Task: estimate the r2SCAN+rVV10 result for 1-hexene adsorbed on non-crystalline Si3N4 with 4.3 surface NH2 and 4.3 surface NH per square nanometer (simulation cell cross-section 1.16 nm²) (remark: one patch of a glass that a learned potential made; the slab has a lower form).
Answer: nearest-neighbour distance from the molecule's H to surface N 2.58 Å and net Bader charge of the adsorbed molecule -0.01 e